First-principles data

## FeAl (space group Pm-3m), (110) surface, 4.0 Å film
GGA-PBE results
density of electronic states g(E) within roughly 0.2 eV on either side of the Fermi level: 0.976 states/eV per atom
spin polarization near E_F: -46.73 %
largest local magnetic moment (spin contribution): 2.140 μB

## W12TaMo (space group P-1)
PET-OMat-S (machine-learned potential) results
transverse sound velocity v_t of the polycrystalline aggregate: 2.689 km/s
θ_D from elastic constants: 352.9 K

## AgO4I(110) surface (space group I-42m), 7.4-Å-thick slab
HSE06@PBE results
valence band maximum below the vacuum level: 7.89 eV

## Ge4Te3S (space group Pm-3m)
MACE-MPA-0 (machine-learned potential) results
V/N: 25.5 A^3/atom